DFT results

(101) surface of α-cristobalite SiO$_{2}$ with a single-silanol density of 4.9 nm⁻², etch step (*O)3Si(SH) + HF(g) + H2O(g) → (*O)3SiF + H2O(g) + H2S(g) (HF replacing SH, with H2O as the proton's relay), 1.63 nm² cell
functional: rev-vdW-DF2//r2SCAN+rVV10
remark: r2SCAN+rVV10 missed its lab check on barriers
reaction barrier measured from the adsorbed initial state: 1.11 eV
transition state energy E$_{TS}$ referenced to the free reactants: -0.07 eV
E$_{a}$,rev (from adsorbed products): 1.45 eV

(2×1) reconstruction of clean Si(001), reaction GeH3SiH3(g) → GeH2SiH3* + H* (dissociative adsorption) at the two atoms of one dimer (bare Si and bare Si), 2.36 nm² cell
functional: r2SCAN+rVV10
remark: this method missed its lab check on barriers
ΔE‡ relative to the adsorbed reactants: 0.27 eV
transition state energy E$_{TS}$ referenced to the non-interacting reactants: -0.47 eV
E$_{a}$ (reverse): 2.24 eV
overall energy barrier (largest rise from any state to a subsequent one): 0.27 eV